PtS2 (Pa-3), (111) surface, 10.1 Å film by r2SCAN -> γ_surf 0.39 J/m2
Pb2SSe (P4/nmm), P substituting for S, 25% P by PW91 -> calculated occupied-unoccupied gap 0.000 eV